DFT results

| formula | space group | method | remark | total magnetic moment per atom [μB/atom] |
|---|---|---|---|---|
| Co$_2$CrO$_6$ | #162 | r²SCAN+rVV10 | the magnetic order is undecided | 0.00 |